At the ωB97M-V/SMD//B3LYP-D4 with no outer waters level, the aqueous-phase displacement of H2O from the [GaBr(H2O)5]²⁺ ion by Br⁻ to form [GaBr2(H2O)4]⁺ (remark: this method missed its lab check; the method's mean absolute error on like measurements is 9.3 log units) shows a common logarithm of the equilibrium binding constant at 25 °C of 7.0 and a standard Gibbs energy of reaction (Δ_rG°) at 25 °C of -40.1 kJ mol⁻¹. According to r2SCAN-D4/SMD//B3LYP-D4 with no outer waters, the solution-phase equilibrium C2H7NO + [Pb(C2H7NO)(H2O)4]²⁺ ⇌ [Pb(C2H7NO)2(H2O)]²⁺ + 3 H2O (solvent: water) (ligand, in any protonation state: ethanolamine) (remark: the same calculation in ωB97M-V/SMD missed its lab check; the method's mean absolute error on like measurements is 10.1 log units) has a common logarithm of the equilibrium binding constant at 25 °C of 4.8. According to PBE0-D3(BJ)/SMD//B3LYP-D4 with no outer waters, the solution-phase equilibrium C2H8N2 + [Co(C2H8N2)2(H2O)2]²⁺ ⇌ [Co(C2H8N2)3]²⁺ + 2 H2O (solvent: water) (ligand, in any protonation state: ethylenediamine) (remark: the same calculation in ωB97M-V/SMD missed its lab check; the method's mean absolute error on like measurements is 10.0 log units) has a common logarithm of the equilibrium binding constant at 25 °C of 9.3.